Calculated properties

Compound & Space group & Method & Remark & Maximum zone-center phonon frequency (no LO-TO splitting) [cm-1] \\
\hline
BaSn2 & P-3m1 & SevenNet-0 (machine-learned potential) & without LO-TO splitting & 133 \\
Mo₂VNb & F4̄3m & hybrid DFT (HSE06) & without LO-TO splitting & 291 \\